{"formula": "K3Eu(BO3)2", "sg": "No. 58", "xc": "DFT (r2SCAN)", "electron mass (along b) [m_e]": 7.8, "electron mass (along c) [m_e]": 7.9, "electron mass (along a) [m_e]": 13}
{"formula": "YFe2O4", "sg": "No. 2", "xc": "r²SCAN+U", "mean Bader charge (Y) [e]": 2.23, "mean Bader charge (Fe) [e]": 1.65, "mean Bader charge (O) [e]": -1.38}
{"formula": "BiPoCl", "sg": "P3m1", "xc": "hybrid DFT (HSE06)", "calculated band gap [eV]": 1.34}
{"formula": "Sc2TiZn6", "sg": "P6/mmm", "xc": "DFT (r2SCAN)", "nearest neighbours (Zn–Zn) [Å]": 2.45, "nearest neighbours (Ti–Zn) [Å]": 2.89, "nearest neighbours (Sc–Zn) [Å]": 2.93}
{"formula": "Eu2SiS4", "sg": "P21", "xc": "DFT (r2SCAN)", "distance to the next valence band of its spin [eV]": 0.00, "distance to the valence top of the other spin [eV]": 2.58}
{"formula": "C6H4Cl8N2P4", "sg": "No. 14", "xc": "DFT (r2SCAN)", "r2SCAN gap without the coupling [eV]": 3.50}
{"formula": "Cs2CeS2Cl2", "sg": "No. 139", "xc": "r²SCAN+rVV10 shifted to the HSE06 gap", "calculated onset above band gap [eV]": 0.13, "onset of direct absorption at 10 per μm [eV]": 2.71, "direct absorption at 589 nm [per μm]": 4.7, "efficiency of an ideal solar cell 0.5 μm thick by direct absorption [%]": 29.4}
{"formula": "Ba6N3Br2Cl", "sg": "No. 12", "xc": "r²SCAN+rVV10", "energy above hull [meV/atom]": 3, "cohesive energy [eV/atom]": 4.22, "density [g/cm³]": 5.19}
{"formula": "NbFeGa", "sg": "No. 74", "xc": "DFT (r2SCAN)", "magnetisation [T]": 0.63, "spin polarisation at Fermi level [%]": -9}
{"formula": "Li2ZnH4", "sg": "No. 62", "xc": "DFT (r2SCAN)", "energy above hull [meV/atom]": 0.0, "cohesive energy [eV/atom]": 2.28, "density [g/cm³]": 2.08}
{"formula": "V2OF8", "sg": "P2/c", "xc": "r²SCAN+rVV10", "mean Bader charge (V) [e]": 2.54, "mean Bader charge (O) [e]": -0.81, "mean Bader charge (F) [e]": -0.53}
{"formula": "Ba8Bi5As", "sg": "I-4", "xc": "r²SCAN+rVV10", "states at the Fermi level per eV per atom of its element (Ba 5d)": 0.37, "states at the Fermi level per eV per atom of its element (Bi 6s)": 0.009, "states at the Fermi level per eV per atom of its element (Bi 6p)": 1.92, "states at the Fermi level per eV per atom of its element (As 4s)": 0.009, "states at the Fermi level per eV per atom of its element (As 4p)": 0.80}
{"formula": "Rb3FeF6", "sg": "No. 225", "xc": "hybrid DFT (HSE06)", "calculated least direct gap [eV]": 5.40}
{"formula": "CaTiGe3", "sg": "No. 194", "xc": "DFT (r2SCAN)", "remark": "metallic, and in good metals electrons carry most of the heat", "bulk over shear modulus": 1.91, "longitudinal sound speed [km/s]": 5.24, "transverse sound speed [km/s]": 2.91, "mean sound speed [km/s]": 3.24, "Debye temperature [K]": 356, "minimum lattice thermal conductivity [W/(m K)]": 0.84}
{"formula": "RbAgAuCl6", "sg": "No. 1", "xc": "r²SCAN+rVV10", "net magnetic moment [μB/atom]": 0.00}
{"formula": "Ca3Fe2Mo2O12", "sg": "No. 1", "xc": "r²SCAN+U", "bulk modulus [GPa]": 150}